| Formula | Space group | Case | Theory | Remark | Result |
|---|---|---|---|---|---|
| BaAs | P6̄m2, #187 | using the BaSb cell parameters | PBEsol | doubtful: the gap is so narrow that the bands may be crossed or inverted | computed bandgap 0.06 eV |
| BaCaBiBr | R3̄m, #166 | uniaxial strain ∥ [11̄00]: -4.5%, transverse dimensions constant | r2SCAN | - | average nearest-neighbor distance 3.176 Å; minimum first-shell distance around Bi 3.134 Å; distance from Bi to its farthest first-shell neighbor 3.709 Å |
| β-tetrathiafulvalene (C₆H₄S₄) | - | under 0.5 GPa | GW (G0W0 from r2SCAN) | - | computed direct gap Eg,dir 3.535 eV |
| Pd₆AlBi | Amm2, #38 | - | PBEsol | - | ΔHf -0.46 eV per atom |
| L21-TiNi₂Al | - | -1.6% biaxial strain parallel to (001) | LDA | - | average volume per atom 11.9 Å3/atom |
| ordered YIn₁.₅Ga₀.₅N₃ | P4mm, #99 | under 5 GPa | LDA | - | mean density of states in a window of roughly ±0.4 eV centred on EF 0.208 states/eV per atom |
| Y₃MoO₆ | R3̄, #148 | +2% biaxial strain parallel to (101̄0) | PBEsol | doubtful: a missing or small moment may come from starting with too little spin, or none | mean density of states in a window of roughly ±0.4 eV centred on EF 0.596 states/eV per atom; strain energy per atom 6.390 meV atom⁻¹; average in-plane stress (tensile positive) 4.027 GPa |
| La₂Zr₂SiO₉ | C2/m, #12 | - | HSE06 | - | computed bandgap 5.45 eV |
| GaVO4 | Cmcm | - | HSE06 | - | computed direct gap Eg,dir 4.952 eV; hole conductivity effective mass (directional harmonic mean) 1.773 mₑ |
| SbVO4 | I41/a | - | PBEsol | - | average volume per atom 11.8 Å3/atom |
| PdCu4 | P42/m | -1.2% biaxial strain in the (001) plane | MEAM (force field) | - | strain energy per atom 1.317 meV atom⁻¹; average in-plane stress (tensile positive) -1.542 GPa |
| GeCl2F3I | Cmce | at 0.5 GPa | vdW-DF2 | - | CBM effective mass 0.79 mₑ |